Relaxed structures from a DFT study of these cases:
- an As dangling bond (backed by one As, one Ga and one In) with added SH near the interface of Al2O3 on As-terminated In0.5Ga0.5As(001)
- an As dangling bond (backed by one As, one Ga and one In) near the interface of Al2O3 on As-terminated In0.5Ga0.5As(001)

They can include metastable forms and reference structures, such as a clean host or a free molecule. Learned potentials proposed many of the starting structures, and made any amorphous part.

A periodic cell (Al58As56Ga24H4In24O81S, charge -1, net moment 1 μB), relaxed in HSE06:
248
Lattice="11.849 0 0 0 11.7451 0 -0.5169 -0.4714 31.2563" pbc="T T T"
As 4.126 4.635 0.187
As 9.499 9.658 0.201
As 7.904 2.004 0.25
As 10.612 4.754 0.285
As 0.592 6.475 0.29
As 8.002 7.612 0.276
As 1.785 1.449 0.385
H 5.223 5.67 0.418
As 3.429 9.275 0.658
In 5.757 8.575 1.55
In 5.688 2.838 1.64
In 11.694 2.804 1.655
In 11.429 8.561 1.676
Ga 2.754 11.384 1.715
Ga 8.6 11.467 1.677
Ga 2.51 5.692 1.766
Ga 8.93 5.814 1.776
As 4.145 1.249 3.101
As 10.04 1.264 3.057
As 7.338 4.313 3.087
As 4.11 7.094 3.139
As 1.25 10.02 3.165
As 7.207 10.068 3.196
As 1.393 4.127 3.303
As 10.075 7.189 3.43
Ga 8.666 2.758 4.535
In 5.677 5.651 4.646
Ga 2.733 8.589 4.579
In 11.572 11.539 4.625
Ga 2.811 2.686 4.67
Ga 8.614 8.658 4.711
In 5.688 11.576 4.673
In 11.678 5.639 4.756
As 1.376 1.234 6.103
As 7.329 1.301 6.09
As 10 4.177 6.126
As 7.243 7.156 6.139
As 4.069 10.083 6.101
As 4.145 4.157 6.159
As 1.418 7.16 6.152
As 10.009 10.106 6.163
In 5.745 2.717 7.627
In 11.64 2.726 7.569
Ga 2.763 5.663 7.581
Ga 8.638 5.689 7.577
In 5.67 8.642 7.604
In 11.631 8.618 7.601
Ga 2.729 11.53 7.597
Ga 8.665 11.586 7.592
As 1.373 4.218 9.049
As 4.12 1.249 9.082
As 10.046 1.278 9.065
As 7.298 4.237 9.094
As 4.104 7.13 9.065
As 10.014 7.15 9.068
As 1.374 10.081 9.096
As 7.292 10.12 9.063
Ga 2.754 2.759 10.511
Ga 8.698 2.767 10.512
In 11.599 5.659 10.527
Ga 2.74 8.576 10.535
Ga 8.66 8.655 10.537
In 11.634 11.568 10.55
In 5.676 5.689 10.568
In 5.731 11.562 10.585
As 1.361 1.344 11.991
As 7.335 1.357 12.016
As 10.054 4.165 12.041
As 1.332 7.122 12.003
As 7.272 7.182 12.006
As 4.157 10.011 11.988
As 10.049 10.117 12.035
As 4.101 4.195 12.053
Ga 2.775 -0.189 13.305
Ga 8.634 5.67 13.398
Ga 8.737 -0.063 13.478
Ga 2.65 5.629 13.483
In -0.214 8.616 13.502
In -0.188 2.756 13.598
In 5.771 2.8 13.553
In 5.725 8.605 13.591
As 4.118 1.218 14.805
As 1.4 10.216 14.814
As 3.988 7.082 14.936
As 9.948 7.1 14.872
As 7.381 10.235 14.894
As 10.109 1.306 15.144
As 1.358 4.213 15.15
As 7.293 4.383 15.058
Ga 8.758 8.742 16.309
Ga 2.829 8.833 16.273
In 5.609 -0.228 16.379
Ga 2.755 2.491 16.431
Ga 8.686 2.901 16.473
In 11.501 5.758 16.492
In 5.5 5.693 16.579
In -0.102 11.485 16.613
As 6.553 7.949 17.52
As 0.717 7.957 17.492
H 8.412 0.302 17.739
As 2.103 0.539 17.804
As 7.307 1.341 17.78
As 4.54 3.498 17.771
As 10.616 9.443 17.908
As 4.652 9.573 17.861
As 9.985 4.492 18.273
H 1.034 7.667 18.945
Al 3.008 3.967 19.472
O 9.605 -0.224 19.746
O 1.409 4.677 19.791
Al -0.162 3.759 19.915
O 6.876 5.906 19.855
Al 6.909 7.847 19.922
O 0.008 1.972 19.995
Al 8.631 5.713 19.999
Al 1.574 1.052 20.108
Al 7.492 1.74 20.212
O 6.944 9.624 20.186
O 4.546 0.363 20.306
O 8.773 7.49 20.409
Al 10.414 1.052 20.521
O 9.155 2.343 20.542
Al 8.343 10.674 20.52
O 2.762 2.497 20.65
O 3.826 5.174 20.585
Al 5.641 10.832 20.638
O 6.126 2.794 20.714
Al 4.52 1.975 20.753
Al 5.477 5.759 20.911
O 7.141 0.166 20.963
Al 2.124 5.846 21.086
O 5.442 7.525 21.105
O 1.136 -0.12 21.312
O 2.611 7.526 21.428
O 11.166 3.882 21.639
O 8.752 4.955 21.622
O 0.388 6.372 21.676
Al 9.84 8.251 21.671
O -0.313 8.89 21.863
O 9.138 9.88 21.881
Al 9.364 3.326 22.046
Al 4.118 8.33 22.023
O 4.731 10.043 22.011
O 10.516 0.732 22.29
O 6.259 5.125 22.424
Al 1.06 7.851 22.439
Al 0.636 10.405 22.406
O 4.439 2.659 22.489
Al 6.207 3.32 22.467
O 2.026 4.782 22.543
O 7.824 2.549 22.661
Al 0.221 4.972 22.724
Al 2.745 3.212 22.76
Al 7.949 5.885 22.95
O 9.281 7.168 22.991
O 1.928 9.392 23.041
Al 11.446 1.828 23.337
O 1.252 2.466 23.285
Al 9.734 10.835 23.25
Al 4.805 10.974 23.578
O 5.921 0.741 23.742
O 10.134 2.985 23.699
O 4.082 7.715 23.717
O 11.395 10.714 23.861
O 8.479 0.023 24.032
Al 7.498 1.49 24.046
O 3.561 0.501 24.103
O 1.157 7.346 24.166
O 6.148 3.141 24.314
O 7.103 7.035 24.253
Al 4.665 1.923 24.429
O 8.343 4.851 24.418
O -0.4 5.171 24.41
O 6.127 9.994 24.355
O 9.035 9.448 24.507
O 3.255 3.278 24.604
Al 8.832 7.725 24.626
Al 2.553 8.584 24.59
Al 5.387 7.174 24.763
O 3.775 9.953 24.842
O 0.062 1.344 24.963
Al 9.976 4.239 24.955
Al 7.695 10.448 24.952
Al 6.675 4.637 25.101
Al 1.562 2.358 25.201
O 5.096 5.471 25.222
Al -0.107 -0.302 25.462
Al 0.73 6.179 25.46
Al 3.034 -0.319 25.661
O 7.939 1.648 25.839
Al 3.568 4.63 25.779
O 2.429 5.903 25.949
O 9.696 7.094 25.949
O 1.393 10.672 25.877
Al 5.315 9.819 25.984
O 4.994 1.913 26.23
O 1.038 3.631 26.246
O 2.506 1.276 26.267
O 5.314 8.064 26.293
O 2.227 8.401 26.342
O 9.864 3.426 26.507
O 10.485 0.131 26.639
O 7.089 10.192 26.576
Al 9.542 1.65 26.726
O 6.808 4.096 26.741
Al 6.585 2.33 26.755
O 4.409 11.066 26.884
O 0.311 6.667 27.18
O 3.625 3.851 27.387
Al 10.241 7.832 27.434
O 11.187 9.342 27.437
Al 1.183 9.557 27.378
Al 3.573 2.046 27.479
Al 2.222 6.976 27.517
Al 1.149 3.634 27.977
Al 5.236 7.592 28.025
O 3.892 6.493 28.24
O 8.547 8.415 28.195
Al 7.749 9.995 28.216
Al 6.768 4.841 28.338
Al 10.783 10.942 28.284
O 0.749 11.183 28.306
O 6.919 2.01 28.412
Al 9.723 3.712 28.419
O 6.641 6.59 28.363
O 9.404 1.953 28.486
O 8.998 11.18 28.543
O 1.963 2.154 28.58
O -0.447 4.155 28.613
Al 4.818 11.215 28.634
O 1.805 5.221 28.674
O 1.88 8.456 28.687
O 8.452 4.895 28.775
O 4.778 9.108 28.786
O 4.499 1.339 28.854
Al 3.658 4.841 28.949
O 10.248 6.764 28.867
Al -0.021 5.878 28.964
O 6.574 11.122 28.994
Al 7.975 0.773 29.207
O 5.453 4.094 29.22
Al 8.407 6.825 29.151
Al 1.784 0.488 29.308
O 3.147 11.022 29.311
Al 3.168 9.252 29.626
Al 5.702 2.349 29.698
S 10.92 11.006 30.663
H 0.08 10.133 30.799

A periodic cell (Al58As56Ga24H4In24O81S, charge -2), relaxed in HSE06:
248
Lattice="11.849 0 0 0 11.7451 0 -0.5169 -0.4714 31.2563" pbc="T T T"
As 4.182 4.732 0.229
As 9.491 9.689 0.209
As 7.822 1.967 0.296
As 0.603 6.516 0.329
As 8.06 7.669 0.287
As 2.058 1.669 0.422
As 10.639 4.786 0.357
H 5.243 5.821 0.4
As 3.455 9.333 0.702
In 11.816 2.784 1.632
In 5.788 8.645 1.567
In 11.484 8.664 1.647
In 5.688 2.896 1.652
Ga 2.742 11.486 1.684
Ga 8.575 11.51 1.679
Ga 2.542 5.752 1.784
Ga 8.988 5.868 1.841
As 10.058 1.318 3.038
As 4.185 1.295 3.149
As 7.35 4.38 3.109
As 4.139 7.156 3.163
As 1.288 10.093 3.172
As 7.226 10.115 3.238
As 1.424 4.176 3.32
As 10.137 7.293 3.44
Ga 8.694 2.813 4.519
Ga 2.753 8.65 4.586
In 11.577 11.597 4.612
Ga 2.849 2.735 4.679
In 5.7 5.708 4.667
Ga 8.645 8.712 4.732
In 5.714 11.64 4.709
In 11.702 5.692 4.75
As 1.39 1.283 6.105
As 7.369 1.359 6.109
As 10.02 4.233 6.127
As 4.088 10.133 6.121
As 4.166 4.212 6.179
As 1.439 7.21 6.161
As 7.268 7.21 6.16
As 10.034 10.166 6.181
Ga 8.689 -0.106 7.605
In 5.763 2.761 7.629
In 11.654 2.772 7.562
Ga 2.779 5.711 7.587
Ga 8.655 5.732 7.581
In 5.686 8.688 7.613
In 11.648 8.662 7.602
Ga 2.736 11.579 7.598
As 4.129 1.296 9.085
As 10.065 1.331 9.076
As 1.383 4.261 9.052
As 7.311 4.28 9.102
As 4.117 7.173 9.075
As 10.026 7.196 9.074
As 1.384 10.124 9.103
As 7.307 10.168 9.072
Ga 2.758 2.799 10.51
Ga 8.703 2.807 10.516
In 11.603 5.693 10.523
Ga 2.745 8.614 10.534
Ga 8.665 8.695 10.537
In 5.733 -0.142 10.582
In 11.64 -0.139 10.551
In 5.682 5.724 10.569
As 1.364 1.381 11.993
As 7.336 1.394 12.017
As 10.057 4.204 12.043
As 1.333 7.157 11.998
As 7.277 7.218 12.007
As 4.161 10.048 11.985
As 10.052 10.155 12.038
As 4.102 4.232 12.056
Ga 2.771 -0.163 13.297
Ga 8.63 5.699 13.397
Ga 8.731 -0.031 13.476
Ga 2.644 5.663 13.477
In -0.218 8.642 13.495
In -0.196 2.785 13.595
In 5.765 2.828 13.552
In 5.724 8.638 13.584
As 4.11 1.238 14.795
As 1.396 10.239 14.806
As 3.98 7.121 14.924
As 9.942 7.132 14.868
As 7.376 10.265 14.893
As 10.095 1.338 15.142
As 1.349 4.242 15.14
As 7.286 4.411 15.052
Ga 8.747 8.768 16.307
Ga 2.818 8.858 16.272
In 5.595 -0.205 16.372
Ga 2.745 2.515 16.412
Ga 8.671 2.932 16.477
In 11.486 5.777 16.481
In -0.119 -0.239 16.592
In 5.477 5.717 16.558
As 0.709 7.972 17.487
As 6.544 7.963 17.512
H 8.39 0.329 17.738
As 4.529 3.526 17.728
As 2.077 0.559 17.784
As 7.28 1.364 17.773
As 10.613 9.464 17.901
As 4.65 9.591 17.857
As 9.962 4.496 18.246
H 1.03 7.685 18.939
Al 2.994 3.955 19.443
O 9.573 -0.24 19.724
O 1.394 4.644 19.827
O 6.842 5.903 19.831
Al -0.203 3.764 19.903
Al 6.885 7.832 19.915
O -0.032 1.967 19.995
Al 8.594 5.694 19.988
Al 1.547 1.059 20.089
Al 7.435 1.724 20.209
O 6.926 9.602 20.192
O 4.523 0.337 20.307
O 8.755 7.468 20.389
Al 10.365 1.047 20.498
O 9.096 2.32 20.535
O 3.823 5.18 20.511
Al 8.322 10.655 20.515
O 2.765 2.472 20.573
Al 5.613 10.802 20.631
O 6.065 2.763 20.736
Al 4.471 1.934 20.792
Al 5.451 5.754 20.897
O 7.113 0.143 20.958
Al 2.155 5.837 21.104
O 5.422 7.518 21.11
O 1.142 -0.114 21.319
O 2.587 7.537 21.395
O 11.028 3.948 21.56
O 8.65 4.929 21.602
Al 9.818 8.211 21.662
O 0.442 6.245 21.764
O -0.318 8.817 21.832
O 9.141 9.854 21.858
Al 9.328 3.326 22.029
Al 4.081 8.315 22.027
O 4.684 10.03 22
O 10.509 0.698 22.26
O 6.196 5.109 22.421
Al 0.639 10.354 22.357
O 4.376 2.621 22.529
Al 6.165 3.307 22.479
Al 1.039 7.779 22.458
O 2.266 4.918 22.632
O 7.791 2.541 22.668
Al 0.355 4.724 22.737
Al 2.738 3.277 22.829
O 1.02 2.895 22.939
Al 7.9 5.853 22.949
O 9.227 7.137 22.976
O 1.921 9.361 23.03
Al -0.357 1.839 23.211
Al 9.729 10.803 23.234
Al 4.771 10.942 23.574
O 5.906 0.705 23.75
O 10.144 2.916 23.687
O 4.049 7.677 23.716
O 11.392 10.648 23.818
O 8.456 -0.021 24.004
Al 7.491 1.455 24.032
O 3.547 0.473 24.171
O 1.106 7.39 24.213
O 6.093 3.124 24.312
O 7.073 6.971 24.281
O 6.094 9.93 24.285
O 8.329 4.802 24.398
O -0.358 5.103 24.411
Al 4.669 1.871 24.469
O 9.017 9.406 24.476
O 0.5 1.211 24.615
Al 8.819 7.684 24.623
Al 2.517 8.569 24.612
O 3.134 3.18 24.673
Al 5.343 7.106 24.757
O 3.762 9.912 24.842
Al 9.99 4.212 24.911
Al 7.656 10.389 24.888
Al 6.667 4.591 25.123
O 5.057 5.405 25.235
Al 0.025 -0.309 25.331
Al 1.651 2.274 25.432
Al 0.667 6.2 25.458
Al 3.079 -0.383 25.736
O 7.936 1.643 25.803
Al 3.541 4.595 25.827
O 9.725 7.066 25.926
Al 5.304 9.736 25.944
O 1.427 10.622 25.922
O 2.343 5.812 25.964
O 5.003 1.893 26.265
O 5.277 7.991 26.286
O 2.558 1.167 26.434
O 0.935 3.464 26.389
O 2.24 8.354 26.376
O 10.724 0.336 26.489
O 9.848 3.436 26.47
O 7.033 10.074 26.489
Al 9.524 1.639 26.705
Al 6.607 2.27 26.799
O 6.812 4.049 26.763
O 4.465 10.984 26.894
O 0.277 6.674 27.193
O 3.612 3.805 27.422
Al 10.265 7.818 27.42
O 11.162 9.369 27.381
Al 1.164 9.524 27.428
Al 2.195 6.923 27.537
Al 3.609 1.998 27.601
Al 5.215 7.55 28.031
O 8.943 11.26 27.979
Al 1.129 3.586 28.1
Al 7.756 9.979 28.091
Al 10.762 11.033 28.121
O 3.885 6.43 28.224
O 8.559 8.401 28.157
Al 9.733 3.742 28.34
O 7.019 1.891 28.422
O 9.47 1.994 28.444
Al 6.773 4.808 28.361
O 6.626 6.56 28.391
O 0.705 11.125 28.408
O 2.002 2.13 28.675
O -0.464 4.168 28.674
O 1.792 5.206 28.703
O 1.849 8.398 28.72
Al 4.868 11.107 28.66
O 8.465 4.899 28.764
O 4.746 9.047 28.808
O 4.579 1.246 28.886
O 10.249 6.779 28.88
Al 3.661 4.801 28.99
Al -0.032 5.887 29.025
O 6.636 10.99 29.02
Al 8.412 6.835 29.149
Al 8.221 0.729 29.226
O 5.49 3.986 29.224
O 3.145 10.973 29.276
Al 1.77 0.431 29.405
Al 3.138 9.217 29.649
Al 5.807 2.231 29.706
S 10.214 -0.153 30.386
H 10.999 0.944 30.512
